TaN(111) (B1, Ta-terminated)/Ir(111) (A1) heterojunction, listed from the bottom up, matched at 3:4 surface cells, strained by up to 0.5%, each crystal's close-packed rows turned from the last one's by 30° / DFT-r2SCAN (remark: an idealized interface) / net Q_Bader/A of the bottom TaN 7.6 e/nm² / top Ir net Bader charge per unit interface area -7.6 e/nm²
the Ta-terminated rock-salt TaN(111) / L12 Al3Sc(111) junction, listed from the bottom up, matched at 13:4 surface cells, strained by up to 1.6%, each crystal's close-packed rows turned from the last one's by 14° / DFT-r2SCAN (remark: an idealized interface) / net Q_Bader/A of the bottom TaN -2.5 e/nm² / Bader-partitioned net charge per unit area of the upper Al3Sc 2.5 e/nm²